{"formula": "Ga5AlP4Sb2", "sg": "Pmm2", "case": "-1.5% biaxial strain in the (001) plane", "xc": "DFT-r2SCAN", "strain energy Es [meV atom⁻¹]": 4.185, "half-trace of the in-plane stress tensor (compression negative) [GPa]": -1.990}
{"formula": "Ti-Pd-Au compound TiPdAu", "sg": "I4mm, #107", "case": "biaxial ε∥ = -1%, (110) plane", "xc": "PET-OMAD-S (machine-learned potential)", "strain energy Es [meV atom⁻¹]": 3.668, "half-trace of the in-plane stress tensor (compression negative) [GPa]": -3.857}
{"formula": "spinel cadmium aluminate", "case": "under +4.5% shear between [110] and [001]", "xc": "BEEF-vdW", "strain energy Es [meV atom⁻¹]": 7.042, "shear component of the stress tensor [GPa]": 4.578}
{"formula": "half-Heusler titanium cobalt antimonide", "case": "(001) biaxial strain, ε∥ = +1.5%, ε⊥ = 0", "xc": "DFT-r2SCAN", "strain energy Es [meV atom⁻¹]": 7.716, "half-trace of the in-plane stress tensor (compression negative) [GPa]": 5.255}
{"formula": "strontium orthostannate", "sg": "Cmce, #64", "case": "biaxial ε∥ = -1%, (100) plane", "xc": "r²SCAN+D3(BJ)", "strain energy Es [meV atom⁻¹]": 2.400, "half-trace of the in-plane stress tensor (compression negative) [GPa]": -2.641}
{"formula": "GaAl2P2Sb", "sg": "I-4m2, #119", "case": "biaxial ε∥ = +2%, (001) plane", "xc": "DFT-r2SCAN", "strain energy Es [meV atom⁻¹]": 6.629, "half-trace of the in-plane stress tensor (compression negative) [GPa]": 2.265}
{"formula": "cesium potassium lead fluoride (CsKPbF6)", "sg": "P3m1, #156", "case": "(0001) biaxial strain, ε∥ = -3%, ε⊥ = 0", "xc": "SevenNet-0 (machine-learned potential)", "strain energy Es [meV atom⁻¹]": 4.593, "half-trace of the in-plane stress tensor (compression negative) [GPa]": -1.221}
{"formula": "wurtzite ZnSe", "sg": "P63mc", "case": "+2% uniaxial strain along [1-100]", "xc": "DFT-PBEsol", "strain energy Es [meV atom⁻¹]": 1.811, "uniaxial stress (+ tensile, − compressive) [GPa]": 1.550}
{"formula": "In7As2Sb5", "sg": "R3m", "case": "+1.5% uniaxial strain along [11-20]", "xc": "DFT-r2SCAN", "strain energy Es [meV atom⁻¹]": 1.328, "uniaxial stress (+ tensile, − compressive) [GPa]": 0.878}
{"formula": "Sr3Ca3GeO8", "sg": "C2/m, #12", "case": "biaxial ε∥ = -1.5%, (001) plane", "xc": "DFT-r2SCAN", "strain energy Es [meV atom⁻¹]": 5.347, "half-trace of the in-plane stress tensor (compression negative) [GPa]": -3.863}
{"formula": "barium disilicide", "sg": "P4_332, #212", "case": "(001) biaxial strain, ε∥ = +2.4%, ε⊥ = 0", "xc": "SOGGA", "strain energy Es [meV atom⁻¹]": 10.97, "half-trace of the in-plane stress tensor (compression negative) [GPa]": 2.930}
{"formula": "scandium aluminum nitride (Sc3AlN4)", "sg": "I4/mmm, #139", "case": "biaxial ε∥ = +0.5%, (001) plane", "xc": "DFT-r2SCAN", "strain energy Es [meV atom⁻¹]": 0.613, "half-trace of the in-plane stress tensor (compression negative) [GPa]": 2.113}
{"formula": "TeO2", "sg": "Fdd2", "case": "+1.5% shear strain between [100] and [010]", "xc": "DFT-PBEsol", "remark": "doubtful: it relaxed to a cell whose proportions differ from the given one's by over 8%", "strain energy Es [meV atom⁻¹]": 1.092, "shear component of the stress tensor [GPa]": 1.511}
{"formula": "Al2Ga2SbAs3", "sg": "Pmm2, #25", "case": "(001) biaxial strain, ε∥ = +1.5%, ε⊥ = 0", "xc": "r²SCAN-L", "strain energy Es [meV atom⁻¹]": 5.052, "half-trace of the in-plane stress tensor (compression negative) [GPa]": 2.125}
{"formula": "cubic CaZrF6", "sg": "Fm-3m", "case": "+2.4% biaxial strain in the (001) plane", "xc": "rMS-RPBEl", "strain energy Es [meV atom⁻¹]": 7.926, "half-trace of the in-plane stress tensor (compression negative) [GPa]": 2.750}
{"formula": "CuPt-ordered InGaP2", "sg": "R3m, #160", "case": "biaxial ε∥ = +3%, (10-10) plane", "xc": "DFT-r2SCAN", "strain energy Es [meV atom⁻¹]": 18.93, "half-trace of the in-plane stress tensor (compression negative) [GPa]": 4.294}